DFT results

Crystal  Space group  Case  Functional  Result
tetragonal Ge4VW  #123  (101) facet, film thickness 9.1 Å  r2SCAN  mean nearest-neighbour (NN) spacing 2.618 angstrom; distance between the top and bottom atomic planes of the slab 8.165 angstrom; shortest interatomic contact 2.565 angstrom
tetragonal CaCuSn  #129  (100) facet, film thickness 6.7 Å  r2SCAN  mean nearest-neighbour (NN) spacing 2.751 angstrom; distance between the top and bottom atomic planes of the slab 4.699 angstrom; shortest interatomic contact 2.598 angstrom
orthorhombic SSn  #19  (010) facet, film thickness 14.8 Å  HSE06  mean nearest-neighbour (NN) spacing 2.555 angstrom; distance between the top and bottom atomic planes of the slab 13.37 angstrom; shortest interatomic contact 2.479 angstrom
rhombohedral BaGa2Ni  #166  (10-10) facet, film thickness 6.0 Å  r2SCAN  mean nearest-neighbour (NN) spacing 2.592 angstrom; distance between the top and bottom atomic planes of the slab 4.959 angstrom; shortest interatomic contact 2.237 angstrom
AsC2GeZr4  -  (11-20)-oriented film, ca. 8 Å thick, outermost zirconium exchanged for titanium  PBEsol  mean nearest-neighbour (NN) spacing 2.271 angstrom; height difference Δz between the highest and lowest atoms 7.019 angstrom; distance from a substituted site to the nearest host atom in the film 2.070 angstrom
orthorhombic CoPt5  #65  (010) facet, film thickness 17.4 Å  r2SCAN  mean nearest-neighbour (NN) spacing 2.688 angstrom; distance between the top and bottom atomic planes of the slab 15.44 angstrom; shortest interatomic contact 2.639 angstrom
monoclinic HfSe2Te4Zr2  #8  2D form, 2 layers thick  r2SCAN+D3(BJ)  mean nearest-neighbour (NN) spacing 2.768 angstrom; height difference Δz between the highest and lowest atoms 10.24 angstrom; average interlayer spacing 6.637 angstrom
orthorhombic Cu2GeTe3  #44  (010) facet, film thickness 12.6 Å  r2SCAN  mean nearest-neighbour (NN) spacing 2.527 angstrom; distance between the top and bottom atomic planes of the slab 10.84 angstrom; shortest interatomic contact 2.490 angstrom
rhombohedral Ag5Cu3  #160  (11-20) facet, film thickness 4.2 Å  r2SCAN  mean nearest-neighbour (NN) spacing 2.602 angstrom; distance between the top and bottom atomic planes of the slab 2.851 angstrom; shortest interatomic contact 2.313 angstrom
orthorhombic CCr3  #62  (001) facet, film thickness 8.9 Å  r2SCAN  mean nearest-neighbour (NN) spacing 1.995 angstrom; distance between the top and bottom atomic planes of the slab 7.436 angstrom; shortest interatomic contact 1.918 angstrom
trigonal AcBi2Li2Rb  #164  (11-20) facet, film thickness 4.9 Å  HSE06  mean nearest-neighbour (NN) spacing 3.012 angstrom; distance between the top and bottom atomic planes of the slab 4.714 angstrom; shortest interatomic contact 2.771 angstrom
tetragonal Bi2Mg4N  #139  (100) facet, film thickness 10.9 Å  r2SCAN  mean nearest-neighbour (NN) spacing 2.390 angstrom; distance between the top and bottom atomic planes of the slab 9.137 angstrom; shortest interatomic contact 2.117 angstrom